DFT results

| Crystal | Symmetry | Case | Method | Result |
|---|---|---|---|---|
| Ta4PtP | P4/mcc | (332) surface | DFT-r2SCAN | γ_surf 2.39 J/m² |
| alpha-Al2S3 | - | - | DD-RSH-CAM | calculated difference between the lowest direct and fundamental band gaps (E_dir − Eg) in DD-RSH-CAM 0.00 eV |
| rhombohedral Rb4ZnP2 | R-3m | - | DFT-HSE06 | calculated smallest valence-to-conduction band separation at the same k-point 1.52 eV; calculated band gap in the presence of spin-orbit coupling 1.36 eV; crystal density 2.86 g/cm3; energy relative to competing phases -69 meV atom⁻¹ |
| Be2Ga2O5 | Ima2 | (501) surface | DFT-PBEsol | γ_surf 1.08 J/m² |